First-principles data

Crystal; Symmetry; Case; Method; Remark; Result
VNb2Mo4; R3m; -; PBEsol; -; near-Fermi-level density of states (DOS, window half-width ≈ 0.2 eV) 0.940 states/eV per atom
Ru2B3; P63/mmc; -; OFR2; -; near-Fermi-level density of states (DOS, window half-width ≈ 0.2 eV) 0.201 states/eV per atom
Y4SnBiS2; P2/m; -; r2SCAN; -; "near-Fermi-level density of states (DOS, window half-width ≈ 0.2 eV) 0.317 states/eV per atom; modulus of rigidity (Hill average) 41.67 GPa; aggregate Young's modulus Y (VRH) 104.0 GPa; ν_VRH 0.248; longitudinal sound velocity vl (polycrystalline) 4.562 km/s; S-wave velocity of the polycrystalline material 2.641 km/s"
V2CrSi6; C222; -; TPSS; -; near-Fermi-level density of states (DOS, window half-width ≈ 0.2 eV) 0.573 states/eV per atom
cobalt diselenide (CoSe2); C2/m; at 6 GPa; r²SCAN+rVV10; -; near-Fermi-level density of states (DOS, window half-width ≈ 0.2 eV) 0.265 states/eV per atom
TaRh; P21/m; -; r2SCAN; -; "near-Fermi-level density of states (DOS, window half-width ≈ 0.2 eV) 0.619 states/eV per atom; Fermi-surface average of vF 4.952 10⁵ m/s; modulus of rigidity (Hill average) 81.97 GPa; aggregate Young's modulus Y (VRH) 221.2 GPa; ν_VRH 0.349; longitudinal sound velocity vl (polycrystalline) 4.870 km/s"
CsRbIrCl4Br2; I-4m2; +2.4% biaxial strain in the (001) plane; PBEsol; doubtful: the average over energy may be far from the value at the Fermi level itself, and can even change the other way; near-Fermi-level density of states (DOS, window half-width ≈ 0.2 eV) 0.800 states/eV per atom
TiFePd2; I4/mmm; -; PBEsol; -; "near-Fermi-level density of states (DOS, window half-width ≈ 0.2 eV) 0.694 states/eV per atom; Fermi-surface average of vF 3.603 10⁵ m/s; spin polarization near the Fermi level -45.20 %; modulus of rigidity (Hill average) 89.50 GPa; aggregate Young's modulus Y (VRH) 232.2 GPa; second-order elastic constant C11 254.8 GPa"
Pd2AuSn; P4/mmm; -; PBEsol; -; "near-Fermi-level density of states (DOS, window half-width ≈ 0.2 eV) 0.661 states/eV per atom; modulus of rigidity (Hill average) 22.11 GPa; aggregate Young's modulus Y (VRH) 63.44 GPa; second-order elastic constant C11 186.7 GPa; second-order elastic constant C12 157.5 GPa; second-order elastic constant C13 147.7 GPa"
MgSc2TiO; P4/mmm; -; vdW-DF-C09; -; near-Fermi-level density of states (DOS, window half-width ≈ 0.2 eV) 0.737 states/eV per atom
Mo3Pt5; Cmmm; -; vdW-DF-cx; -; near-Fermi-level density of states (DOS, window half-width ≈ 0.2 eV) 1.104 states/eV per atom
AlB2-type tantalum diboride; -; +3% biaxial strain in the (10-10) plane; TM; -; "near-Fermi-level density of states (DOS, window half-width ≈ 0.2 eV) 0.357 states/eV per atom; Fermi-surface average of vF 8.311 10⁵ m/s; strain energy 31.27 meV atom⁻¹; half-trace of the in-plane stress tensor (compression negative) 17.52 GPa"
VSe; P63/mmc; -; LDA; not the ground state; "near-Fermi-level density of states (DOS, window half-width ≈ 0.2 eV) 1.200 states/eV per atom; Fermi-surface average of vF 2.086 10⁵ m/s; spin polarization near the Fermi level 63.48 %; highest spin moment of any atom 2.039 μ_B"
Ta5Cr4Ni; P4/mmm; -; HISS; -; near-Fermi-level density of states (DOS, window half-width ≈ 0.2 eV) 0.531 states/eV per atom
NiAu2Sn4; R-3m; on the lattice of PdAu2Sn4; HSE12s; -; near-Fermi-level density of states (DOS, window half-width ≈ 0.2 eV) 0.371 states/eV per atom
Co4Pt3Ni; Immm; -; r²SCAN-L; -; "near-Fermi-level density of states (DOS, window half-width ≈ 0.2 eV) 0.892 states/eV per atom; spin polarization near the Fermi level -67.71 %; highest spin moment of any atom 1.928 μ_B"
NiRhCu3; Imm2; on the lattice of CoNiCu3; r²SCAN+rVV10; -; near-Fermi-level density of states (DOS, window half-width ≈ 0.2 eV) 0.862 states/eV per atom
hexagonal tungsten carbide; -; +1.5% biaxial strain in the (11-20) plane, other dimensions held; r²SCAN+SOC; -; "near-Fermi-level density of states (DOS, window half-width ≈ 0.2 eV) 0.127 states/eV per atom; strain energy 14.68 meV atom⁻¹; half-trace of the in-plane stress tensor (compression negative) 14.58 GPa"
MgSc2Rh; P4/mmm; -; PBEsol; -; near-Fermi-level density of states (DOS, window half-width ≈ 0.2 eV) 0.811 states/eV per atom
TiPt3Au2; Cmmm; -; HSE06; -; near-Fermi-level density of states (DOS, window half-width ≈ 0.2 eV) 0.347 states/eV per atom
B2 WMo; Pm-3m; +2% biaxial strain in the (001) plane; TPSS; -; "near-Fermi-level density of states (DOS, window half-width ≈ 0.2 eV) 0.538 states/eV per atom; Fermi-surface average of vF 6.124 10⁵ m/s; strain energy 21.63 meV atom⁻¹; half-trace of the in-plane stress tensor (compression negative) 10.97 GPa"
HoIn2O4Cl; P4/mmm; -; PBEsol; -; "near-Fermi-level density of states (DOS, window half-width ≈ 0.2 eV) 0.937 states/eV per atom; spin polarization near the Fermi level -94.75 %; highest spin moment of any atom 3.935 μ_B"
SrCuO2; Cmcm; -3.6% uniaxial strain along [001]; PBEsol; -; "near-Fermi-level density of states (DOS, window half-width ≈ 0.2 eV) 0.175 states/eV per atom; strain energy 12.08 meV atom⁻¹; σ (uniaxial, tension positive) -7.575 GPa"
Ta5Mn4Ni; P4/mmm; -; r2SCAN; -; "near-Fermi-level density of states (DOS, window half-width ≈ 0.2 eV) 0.594 states/eV per atom; modulus of rigidity (Hill average) 101.7 GPa; aggregate Young's modulus Y (VRH) 268.2 GPa; second-order elastic constant C11 433.3 GPa; second-order elastic constant C12 140.9 GPa; second-order elastic constant C13 173.6 GPa"
ZrHf4Co; P4/mmm; +2.4% uniaxial strain along [001]; r²SCAN+SOC; -; near-Fermi-level density of states (DOS, window half-width ≈ 0.2 eV) 1.069 states/eV per atom
ordered In1.5Al0.5NSb; Cm; -; PBEsol; -; near-Fermi-level density of states (DOS, window half-width ≈ 0.2 eV) 0.349 states/eV per atom
NbMoS4; R3m; at 1.5 GPa; HSE06; -; near-Fermi-level density of states (DOS, window half-width ≈ 0.2 eV) 0.318 states/eV per atom
Nb3Pt2; P63/mmc; -; PBEsol; -; "near-Fermi-level density of states (DOS, window half-width ≈ 0.2 eV) 0.918 states/eV per atom; second-order elastic constant C11 188.2 GPa; second-order elastic constant C12 188.5 GPa; second-order elastic constant C13 170.9 GPa; second-order elastic constant C33 300.4 GPa; second-order elastic constant C44 80.43 GPa"
Ni2Se; Cmcm; -2% uniaxial strain along [001]; r²SCAN+rVV10; -; "near-Fermi-level density of states (DOS, window half-width ≈ 0.2 eV) 1.023 states/eV per atom; strain energy 1.868 meV atom⁻¹; σ (uniaxial, tension positive) -1.993 GPa"
InGa2; I4/mmm; +2% biaxial strain in the (001) plane; r2SCAN; -; "near-Fermi-level density of states (DOS, window half-width ≈ 0.2 eV) 0.403 states/eV per atom; Fermi-surface average of vF 14.11 10⁵ m/s"
1T-titanium diselenide; -; +0.75% uniaxial strain along [11-20]; rev-vdW-DF2; -; "near-Fermi-level density of states (DOS, window half-width ≈ 0.2 eV) 0.334 states/eV per atom; Fermi-surface average of vF 3.691 10⁵ m/s; strain energy 0.289 meV atom⁻¹; σ (uniaxial, tension positive) 0.753 GPa"
Hg2CuTi-type Ti2FeGa; -; +1.2% uniaxial strain along [111]; PBEsol; -; "near-Fermi-level density of states (DOS, window half-width ≈ 0.2 eV) 1.635 states/eV per atom; Fermi-surface average of vF 1.517 10⁵ m/s; strain energy 0.741 meV atom⁻¹; σ (uniaxial, tension positive) 1.675 GPa"